DFT results

[r2SCAN] CuGe2As3 (space group Cc, monoclinic): upshift of the highest-wavenumber Raman line at 1% compressive linear strain = 11.0 cm^-1
[r2SCAN] nickel iridium silicide NiIr3Si2 (space group P21/m, monoclinic): upshift of the highest-wavenumber Raman line at 1% compressive linear strain = 15.0 cm^-1
[r2SCAN] IrGeAs (space group P21/c, monoclinic): upshift of the highest-wavenumber Raman line at 1% compressive linear strain = 12.3 cm^-1
[r2SCAN+rVV10] Ga2SiTe (space group I-42d): upshift of the highest-wavenumber Raman line at 1% compressive linear strain = 13.3 cm^-1
[r2SCAN] FeSi3 (space group P21/m): upshift of the highest-wavenumber Raman line at 1% compressive linear strain = 21.6 cm^-1
[r2SCAN] cerium osmium silicide CeOs2Si2 (space group I4/mmm, tetragonal): upshift of the highest-wavenumber Raman line at 1% compressive linear strain = 9.70 cm^-1
[r2SCAN] Ca3LaSi8 (space group P-4m2): upshift of the highest-wavenumber Raman line at 1% compressive linear strain = 20.3 cm^-1
[r2SCAN] yttrium nickel aluminum silicide Y2Ni4AlSi3 (space group P-4m2, tetragonal): upshift of the highest-wavenumber Raman line at 1% compressive linear strain = 21.3 cm^-1
[r2SCAN] actinium germanide AcGe2 (space group I41/amd, tetragonal): upshift of the highest-wavenumber Raman line at 1% compressive linear strain = 7.97 cm^-1
[r2SCAN+rVV10] Cu2HgSiTe3S (space group Cm): upshift of the highest-wavenumber Raman line at 1% compressive linear strain = 12.9 cm^-1
[r2SCAN] chalcopyrite AlCuS2: upshift of the highest-wavenumber Raman line at 1% compressive linear strain = 18.6 cm^-1
[r2SCAN+rVV10] zinc indium telluride ZnIn2Te4 (space group I-4, tetragonal): upshift of the highest-wavenumber Raman line at 1% compressive linear strain = 6.43 cm^-1